Computed values

With vdW-DF2, we obtain for VPdS2 (No. 187) a density of states within about 0.4 eV of the Fermi level of 0.641 states/eV per atom. Calculations on MgRuO4 (No. 14) with r2SCAN yield a lattice constant a of 5.589 Å, a lattice constant b of 4.525 Å, a lattice constant c of 5.494 Å, a density of 4.966 g/cm³, a mean distance to the nearest neighbour of 1.897 Å and a β of the conventional cell of 114.3 °. With r²SCAN+rVV10, we obtain for Ni2Cu2Al2In (No. 38) a calculated band gap of 0.00 eV. With r²SCAN+D3(BJ), we obtain for MgSn3O4 (C2/m) a volume of 17.2 Å³/atom. Calculations on the Ge_In defect (site 2 of 2) in ordered In0.6Al0.4As (No. 119) (1 out of 9) with r2SCAN yield a lattice constant a of 4.181 Å, a lattice constant c of 29.74 Å, a mean distance from the doped site to its 4 nearest neighbours of 2.526 Å and a change in volume per atom of -0.428 %. With rVV10, we obtain for Cl substituting for Se (site 2 of 2) in Se2S (P21) (1 in 24) a substitution energy of 0.54 eV. Calculations on the (10-10) surface of NiAgBi2 (P-3m1) (11.1 Å film) with PET-OMat-S (machine-learned potential) yield a surface energy of 0.50 J/m2. With HSE06, we obtain for a sheet of TeO3 an ionization energy of 10.55 eV. With HSE06, we obtain for Mg3ZnMo4O16 (No. 5) an energy of mixing from ZnMoO4 and MgMoO4 in the P2/c structure of -0.162 meV/atom. With MACE-MPA-0 (machine-learned potential), we obtain for the neutral V_In defect (next to 4 In and 8 Ti) in Ti5In3 (No. 65) (supercell of 32 atoms, under indium-rich conditions) a formation energy of 2.02 eV. Calculations on Rh substituting for Zn in zinc-blende ZnS (F-43m) (6.25% Rh) with LDA yield a calculated gap between filled and empty levels of 0.466 eV. Calculations on a K2CaSn2S4(100) slab (No. 12) (6.5-Å-thick slab) with PBEsol yield a surface energy of 0.29 J/m2.